DFT results

LAK ΔSCF on r²SCAN geometries gives an In atom (neighbours O at 2.10, 2.14, 2.15, 2.20, 2.24 and 2.42 Å; nearest metal In at 3.15 Å; 2.69 Å from the defect) at interstitial H (charge +1; as a hydroxyl; nearest metals In at 2.6 Å, In at 2.7 Å, Zn at 3.0 Å, Zn at 3.6 Å and Zn at 3.8 Å) in low-density a-InGaZnO4 (ρ = 4.75 g/cm³) (remark: not checked against measurements; a learned potential made the glass; without the cell's charged background, about 0.2 eV higher per unit of positive charge) a core-electron binding energy shift ΔCEBE of In 3d from the In mean in the defect-free film of 0.37 eV.